DFT results

We ran DFT (PBEsol) on Ruddlesden-Popper Ba2SnO4 [I4/mmm] (+2% uniaxial strain along [110], other dimensions held) and found that its 50th-percentile optical transition energy is 7.938 eV, its energy relative to the unstrained structure is 3.219 meV/atom and its σ_uniaxial (tensile > 0) is 3.438 GPa. When AsMnMo [P-43m] (uniaxial strain ∥ [110]: +0.75%) is calculated with hybrid DFT (HSE06), the DOS within ~0.4 eV of EF is 0.193 states/eV per atom, the energy relative to the unstrained structure is 0.517 meV/atom and the σ_uniaxial (tensile > 0) is 1.486 GPa. When Ni4Rh5Zn [P4/mmm] is calculated with DFT (PBEsol) (remark: doubtful: two programs disagree under PBEsol), the RI at 589 nm is 2.188, the extinction coefficient at 589 nm is 4.693 and the extinction coefficient at 193 nm is 1.791. When Pb2SSe7Sn6 [Cm] (+2% biaxial strain parallel to (010)) is calculated with PBEsol0, the calculated minimum direct band gap is 1.587 eV. We ran MACE-MPA-0 (machine-learned potential) on GeHfNi4Zn2 [P4/mmm] (remark: doubtful: it relaxed to a cell whose proportions differ from the given one's by over 8%) and found that its C44 is 72.08 GPa, its Poisson's ratio from the Hill-averaged bulk and shear moduli is 0.357, its polycrystalline longitudinal elastic wave velocity vl is 4.622 km s⁻¹, its S-wave velocity of the polycrystalline material is 2.178 km s⁻¹ and its Debye temperature from elastic constants is 309.4 K. When AlCo4Ti5 [P4/mmm] (-3% biaxial strain parallel to (110)) is calculated with DFT (PBEsol), the out-of-plane strain normal to (110) is 3.261 %. When Ga2Te5 [Cmc2_1] is calculated with PET-MAD-S 1.6+D3(BJ) (machine-learned potential), the GH is 12.89 GPa, the aggregate Young's modulus Y (VRH) is 31.78 GPa and the Poisson's ratio from the Hill-averaged bulk and shear moduli is 0.233. When Ru2CoNi2Al3 [R3m] is calculated with PET-OMat-S (machine-learned potential), the lowest ω_opt(Γ) (< 0 if imaginary) is 118.5 cm^-1.